DFT results

A neutral S vacancy defect (Vac_S) (site 1 of 3) in CaBiBS₄ [P1̄] (28 atoms per supercell, pure elements as reference) was studied in r2SCAN meta-GGA (remark: doubtful: it includes the strain energy of another functional's geometry), where its E_f equals 3.23 eV.
A neutral N vacancy (site 2 of 3) in Ga6AlN3P4 [R3m] (56-atom cell, from the pure elements) was studied in r2SCAN meta-GGA (remark: doubtful), where its E_f equals 2.73 eV.
Ca₂Ir₂Ga [Immm] was studied in TM, where its N(E) within ~0.2 eV of EF equals 0.450 states/eV per atom.
LiDySe₂ [R3̄m] was studied in r2SCAN meta-GGA, where its N(E) within ~0.2 eV of EF equals 0.849 states/eV per atom, its ⟨vF⟩ equals 0.691 10⁵ m/s, its spin polarization around the Fermi energy equals -93.53 % and its largest local spin magnetic moment μ_spin equals 4.763 μB.
Rb₂ZrBr₅Cl [I4mm] was studied in MS1 (remark: doubtful), where its CBM effective mass equals 1.90 m_e.
Within r2SCAN+D3(BJ), the (010) surface of Ba3MoO6 [C2/m] (9.1 Å film) (remark: doubtful: the cells may differ in a second way, such as a distortion that only some of them made, so their differences needn't come from the stated change) is found to have an electron affinity (EA) of 2.86 eV.
Within AM05, a neutral Zn vacancy defect (Vac_Zn) (site 1 of 4) in Hf₃CuZn₈ [Cm] (36 atoms per supercell, pure elements as reference) (remark: doubtful: it includes the strain energy of another functional's geometry) is found to have an E_f of 1.18 eV.
P replacing S (P_S) (site 1 of 4) in HfZr₂TiS₈ [P3̄m1] (1-in-24 replacement) was studied in r2SCAN+D3(BJ), where its a-axis length equals 3.603 Å, its c lattice constant equals 22.95 Å, its avg. dopant–NN distance (3 neighbors) equals 2.547 Å and its ΔV_atom/V_atom equals -1.122 %.
Within PBEsol+DMFT, Pd replacing S (Pd_S) in orthorhombic InS (1-in-16 replacement) is found to have a largest persistent d-electron local moment in the paramagnet of 0.000 μB and a max. instantaneous d moment of 0.583 μB.
Within rev-vdW-DF2, TaSn3Te4S2Se2 [Pm] is found to have a cell volume per atom of 28.2 Å³ per atom.
Within rev-vdW-DF2, a (010)-oriented Sr₂PdAuIn₄ surface [Amm2] (9.1 Å thick film) (remark: doubtful) is found to have a N(E) within ~0.2 eV of EF of 0.615 states/eV per atom.
a (110)-oriented Y₂RuCo surface [Fm3̄m] (7.1 Å thick film) was studied in DFT (PBEsol), where its mean distance to the closest neighbouring atom equals 2.800 Å, its film thickness t from the outermost nuclear positions equals 4.815 Å and its shortest nearest-neighbor distance equals 2.702 Å.
Within HSE06 hybrid DFT, the (11-20) surface of PtPdNi2 [R-3m] (8.0 Å film) is found to have a N(E) within ~0.2 eV of EF of 0.266 states/eV per atom, a spin polarization around the Fermi energy of -24.59 % and a largest local spin magnetic moment μ_spin of 1.266 μB.
Within r2SCAN meta-GGA, Sr replacing La (Sr_La) in LaCo₄B₄ [P4₂/n] (1-in-4 replacement) is found to have an a-axis length of 7.079 Å, a c lattice constant of 3.765 Å, an avg. dopant–NN distance (16 neighbors) of 2.903 Å and a ΔV_atom/V_atom of -0.327 %.
P replacing Ge (P_Ge) (site 3 of 6) in SnGe₅ [P4̄m2] (1-in-20 replacement) was studied in r2SCAN+rVV10, where its energy of substitution equals 0.62 eV.
a (110)-oriented CdSn₃Te₄ surface [P4/mmm] (15.5 Å thick film) was studied in r2SCAN meta-GGA, where its vacuum work function equals 4.36 eV.